[HSE06 hybrid DFT] BaSbTeO6 (P312, No. 149): highest Te on-site moment magnitude within atom-centered spheres = 0.14 μB, highest O on-site moment magnitude within atom-centered spheres = 0.12 μB
[HSE06 hybrid DFT] quadruple perovskite Fe4Cu3YO12 (Im-3, No. 204): highest Fe on-site moment magnitude within atom-centered spheres = 3.97 μB
[HSE06 hybrid DFT] CrK2FrO4 (I-42m, No. 121): highest Cr on-site moment magnitude within atom-centered spheres = 0.78 μB
[HSE06 hybrid DFT] MoLi2OF5 (Cm, No. 8): highest Mo on-site moment magnitude within atom-centered spheres = 0.45 μB
[HSE06 hybrid DFT] Mn7Si3O14 (P2_1, No. 4): highest Mn on-site moment magnitude within atom-centered spheres = 4.25 μB
[HSE06 hybrid DFT] NiBi12O20 (C2, No. 5): highest Ni on-site moment magnitude within atom-centered spheres = 2.01 μB, highest O on-site moment magnitude within atom-centered spheres = 0.49 μB
[HSE06 hybrid DFT] Mn3Ni3Te2O16 (Cm, No. 8): highest Mn on-site moment magnitude within atom-centered spheres = 2.65 μB, highest Ni on-site moment magnitude within atom-centered spheres = 1.67 μB, highest O on-site moment magnitude within atom-centered spheres = 0.13 μB
[HSE06 hybrid DFT] Mn2K3GeCl9 (P-3m1, No. 164): highest Mn on-site moment magnitude within atom-centered spheres = 4.44 μB
[HSE06 hybrid DFT] V2Yb2O7 (Fd-3m, No. 227): highest Yb on-site moment magnitude within atom-centered spheres = 0.97 μB, highest V on-site moment magnitude within atom-centered spheres = 0.82 μB
[HSE06 hybrid DFT] V2BaF8 (C2/m, No. 12): highest V on-site moment magnitude within atom-centered spheres = 1.51 μB
[HSE06 hybrid DFT] RhFeSr2O6 (R-3, No. 148): highest Fe on-site moment magnitude within atom-centered spheres = 3.97 μB, highest Rh on-site moment magnitude within atom-centered spheres = 1.09 μB, highest O on-site moment magnitude within atom-centered spheres = 0.23 μB
[HSE06 hybrid DFT] MoInTl2F6 (Pmmn, No. 59): highest Mo on-site moment magnitude within atom-centered spheres = 1.71 μB